Computed values

amorphous SiO2 with 4.1 OH/nm², reaction [C4H10O2Si]H* + Ru(EtCp)2 → [C4H10O2Si]Ru(EtCp)* + EtCpH (Ru(EtCp)2 = bis(ethylcyclopentadienyl)ruthenium) at a full inhibitor layer of butyltrihydroxysilane (bound by Si(nBu)(OH)3 + H* → SiC4H11O2* + H2O; 2.8 per nm²), less one molecule per cell,, 10 Pa gas pressure, 1.45 nm² cell by transition-state theory on ωB97M-V//r2SCAN+rVV10 (remark: not checked against measurements; an unconfirmed saddle; one patch of a glass that a learned potential made; the separated products may be too high; the slab has a lower form; with estimated vibrations) => log10 of the site-normalised net rate (s⁻¹) at 150 °C, parallel reactions not considered -19.0, log10 of the site-normalised net rate (s⁻¹) at 250 °C, parallel reactions not considered -16.0
amorphous HfO2 with 6.7 OH/nm², reaction O-H* + HfCpCl3 → O-HfCl3* + CpH (HfCpCl3 = trichloro(cyclopentadienyl)hafnium) at a full inhibitor layer of acetylacetone (enol) (bound by Hacac + OH* → C5H7O2* + H2O; 3.3 per nm²), 10 Pa gas pressure, 1.19 nm² cell by transition-state theory on optB88-vdW//r2SCAN+rVV10 (remark: not checked against measurements; a surface atom is drawn up, over an unknown barrier; an unconfirmed saddle; one patch of a glass that a learned potential made; with estimated vibrations) => log10 of the first-order rate constant for reaction of the adsorbed species, in s⁻¹, at 250 °C -7.6
W (110), bare, reaction Hf(NMe2)4 → C8H23HfN4* + H* (by C-H scission; Hf(NMe2)4 = tetrakis(dimethylamido)hafnium) at a full inhibitor layer of (dimethylamino)dimethyl(3,3,3-trifluoropropyl)silane (bound by SiMe2(C2H4CF3)(NMe2) → SiC6H13NF3* + CH3*; 1.3 per nm²), 1.48 nm² periodic slab model by rev-vdW-DF2//r2SCAN+rVV10 (remark: not checked against measurements; the inhibitors move aside, over an unknown barrier) => energy change of reaction from isolated reactants to adsorbed products -0.83 eV
pristine amorphous Al2O3, reaction Ru(dmbd)(CO)3 → Ru(dmbd)(CO)2* + CO (Ru(dmbd)(CO)3 = tricarbonyl(2,3-dimethylbutadiene)ruthenium), 10 Pa gas pressure, 1.11 nm² cell by transition-state theory on ωB97M-V//r2SCAN+rVV10 (remark: r2SCAN+rVV10 missed its lab check on sticking probabilities; one patch of a glass that a learned potential made) => log10 of the site-normalised net rate (s⁻¹) at 150 °C, parallel reactions not considered -6.5, log10 of the site-normalised net rate (s⁻¹) at 250 °C, parallel reactions not considered -5.6, log10 of the site-normalised net rate (s⁻¹) at 350 °C, parallel reactions not considered -5.0, log10 of the site-normalised net rate (s⁻¹) at 450 °C, parallel reactions not considered -4.5